According to DFT-HSE06, Ca on Ge's site in alpha-GeSe in Pnma (with the pure elements as reservoirs) (remark: not checked against measurements) has a formation energy with Fermi level in mid gap of -3.36 eV, a most stable charge with Fermi level in mid gap of 0.00 e and a formation energy with Fermi level at valence band top (charge 0) of -3.36 eV.

According to LAK on r²SCAN geometries, an O atom (bonded to 2 In and 2 Ga; 3.04 Å from the defect) at interstitial H (charge -1; as a hydroxyl; nearest metals Ga at 2.4 Å, In at 2.5 Å, In at 2.6 Å, In at 2.6 Å and In at 2.9 Å) in amorphous indium-gallium oxide (2:1 In:Ga) (remark: such values missed their lab check; a learned potential made the glass; it may ionize in a larger cell; metals trap two of the electrons, and in HSE06 such forms are almost never as stable as charge +1) has a quadrupole coupling C_Q of ¹⁷O of 3.44 MHz.